tellurite (TeO2), (100) face, outermost layer half a layer of Te, subsurface half a layer of O, half a layer of O, half a layer of O, half a layer of O, half a layer of Te and Te / r²SCAN+rVV10 / specific surface energy: 0.55 J/m²
Li8N2Se (space group I41md, no. 109), iron-on-lithium substitution, Wyckoff position 4a (0, 0, 0.42) / HSE / (+2/+1) level relative to the valence band maximum: 0.64 eV / (+2/+1) level's depth below the conduction band minimum: 2.36 eV / (+1/0) level relative to the valence band maximum: 1.61 eV / (+1/0) level's depth below the conduction band minimum: 1.39 eV
CH5B9Br5Cs (space group P4/nmm), (101) surface, ending in H over H / r²SCAN+rVV10 / specific surface energy: 0.12 J/m²
BaMgTe2 (space group Pnma), Li on Mg's site, in the growth that favours it most / r²SCAN+rVV10 with HSE06 band edges (remark: further charges may be stable) / formation energy with the Fermi level at midgap: -0.32 eV